C<sub>23</sub>H<sub>38</sub>N<sub>2</sub>O (C2, #5) was studied in r²SCAN+rVV10 shifted to the HSE06 gap, where its refractive index n for 589 nm light polarised nearly normal to the b–c plane equals 1.60, its n<sub>b</sub>(589 nm) equals 1.64 and its refractive index n for 589 nm light polarised at 8° to the c axis equals 1.64.